Simulation summary

Crystal	Case	Method	Remark	Smallest-magnitude principal component of the carbon-13 HFC tensor [MHz]	Middle principal component of the carbon-13 HFC tensor (ordered by magnitude) [MHz]	¹³C hyperfine tensor eigenvalue with the largest absolute value [MHz]	Core polarisation term of the ¹³C isotropic HFCC [MHz]
cubic diamond (C)	F$_{\mathrm{C}}$, charge -1, spin 1, about C3v symmetry, nucleus: C with 4 C at 1.48 to 1.56 Å, 1.48 Å from the atom with the most spin, mean of 6 alike	DFT-HSE06	-	-9.47	-11.1	-11.6	1.19
4H-SiC	H$_{\mathrm{i}}$-H$_{\mathrm{i}}$ associate, 4H polytype, charge -1, spin 1/2, about C1 symmetry, nucleus: C with 4 Si at 1.88 to 1.95 Å and 1 H at 2.10 Å, 2.1 Å from the atom with the most spin	DFT-HSE06	this charge is never the stable one	19.2	19.2	31.4	-3.19